Simulation summary

Bi₂NbBr₂ (#71) | PBE | net magnetic moment 0.00 μB per atom
BaAuSb (P63/mmc) | HSE06 with spin-orbit coupling | calculated band gap 0.00 eV
cinnabar (HgS) (P3221) | r2SCAN+rVV10 | density 8.11 g/cm³ | cohesive energy 2.15 eV/atom [lab value: density = 8.1 g/cm³ (cinnabar); HgS (phase not stated): cohesive energy = 398.3 kJ/mol (enthalpy of atomisation at 298.15 K)]
lithium iodide (#15) | PBE | shear modulus 2.5 GPa [lab value: LiI (NaCl structure, Fm-3m): shear modulus = 10.89 GPa (polycrystal, 298 K, Voigt-Reuss-Hill average of single-crystal constants, from single-crystal elastic constants)]